First-principles data

| crystal | space group | case | functional | remark | result |
|---|---|---|---|---|---|
| MgZn3Se3Te | R3m | In substituting for Zn (In_Zn) (site 3 of 3), 1 in 12 | HSE06 | doubtful: it includes the strain energy of another functional's geometry | ΔE_sub 1.80 eV |
| Al4P3As | P3m1 | - | PET-OMat-S+D3(BJ) (machine-learned potential) | - | V/N 20.9 Å3/atom |